Simulation summary

At the PBEsol+DMFT level, the (11-20) surface of CsCrSe2 (R-3m) (3.9 Å film) shows a largest screened d-shell local moment in the paramagnetic phase of 3.179 μB and a maximum instantaneous local moment of a d shell of 3.433 μB. At the PBEsol+DMFT level, hafnium nickel germanide (HfNiGe) (P6<sub>3</sub>mc) shows a largest screened d-shell local moment in the paramagnetic phase of 0.017 μB, a maximum instantaneous local moment of a d shell of 1.012 μB and a quasiparticle mass renormalization of 1.116.